{"compound": "Hg3Te4Zn", "space_group": "Cm", "method": "Stillinger-Weber (force field)", "min. optical phonon freq. at Γ (imag. as negative) [1/cm]": 40.10}
{"compound": "La2O6W", "space_group": "P2_12_12_1", "system": "uniaxial [010] strain of -1%", "method": "PBE0@PBE", "calculated minimum direct energy gap [eV]": 5.878}
{"compound": "BaCaHf2O6", "space_group": "Amm2", "method": "PBE0", "calculated band-gap energy [eV]": 6.09}
{"compound": "GeSSe3Sn", "space_group": "P3m1", "system": "ε_biax = -0.8% in the (0001) plane", "method": "GW (G0W0@PBE)", "calculated minimum direct energy gap [eV]": 1.075}
{"compound": "Ni4GeSi3", "space_group": "R3", "method": "PET-OMat-S (machine-learned potential)", "bulk modulus K [GPa]": 163}
{"compound": "O6PbSrTi2", "space_group": "Imm2", "system": "constrained to the BaSrTi2O6 lattice", "method": "GGA-PBEsol", "CBM effective mass [m_0]": 0.72}
{"compound": "Te8WZr", "space_group": "P422", "system": "uniaxial [110] strain of +2.4%", "method": "DFT-LDA", "density of states within about 0.2 eV of the Fermi energy [states/eV per atom]": 0.287}
{"compound": "CuFeRe2", "space_group": "Pmm2", "system": "uniaxial [001] strain of -1.2%", "method": "GGA-PBE", "volume per atom [Å^3/atom]": 13.3}
{"compound": "tetragonal Ruddlesden-Popper Hf2O7Sr3", "space_group": "I4/mmm", "system": "ε_biax = -1.6% in the (001) plane", "method": "GGA-PBE", "CBM effective mass [m_0]": 0.50}
{"compound": "Mg2SSe", "space_group": "P3m1", "method": "GGA-PBEsol", "remark": "without LO-TO splitting", "highest optical phonon frequency at Γ [1/cm]": 365}
{"compound": "PtPdGeSi", "space_group": "P21/m", "system": "+1% biaxial strain in the (001) plane", "method": "GGA-PBE", "lattice parameter a [angstrom]": 5.801, "length of lattice vector b [angstrom]": 3.649, "lattice parameter c [angstrom]": 6.104, "crystal density [g/cc]": 10.34, "average distance from each atom to its closest neighbor [angstrom]": 2.472, "d_min(Ge–first shell) [angstrom]": 2.552}
{"compound": "GaSbSe2Te", "space_group": "C2/m", "system": "ε_biax = +2% in the (100) plane", "method": "r2SCAN+D3(BJ)", "longest Se bond length in the first coordination shell [angstrom]": 2.828, "out-of-plane strain normal to (100) [%]": -2.135}